At the r²SCAN level, Br4 I2 In1 Mg1 Tl1 in C2 shows a formation energy of -1.24 eV atom⁻¹. According to GGA-PBEsol, B1 Be1 Si1 in F-43m has a formation energy of 0.32 eV atom⁻¹. At the vdW-DF-cx level, In1 Si1 Te3 in P-31m shows a formation energy of -0.21 eV atom⁻¹. At the HSE06 level, Al1 N7 Sc6 in Immm shows a formation energy of -1.94 eV atom⁻¹. At the LDA level, Cd6Se4TeS in Cm (remark: doubtful: it includes the strain energy of another functional's geometry) shows a formation energy of -0.50 eV atom⁻¹. According to SCAN+rVV10, Ba2 Li1 O4 Sc1 in P4/mmm has a formation energy of -3.04 eV atom⁻¹. At the optB88-vdW level, As2 Ga3 Hg3 Sb1 Te3 in Cm (remark: doubtful: it includes the strain energy of another functional's geometry) shows a formation energy of -0.18 eV atom⁻¹. At the LDA level, Ag1 Bi2 K2 Rb3 in R-3m shows a formation energy of -0.40 eV atom⁻¹.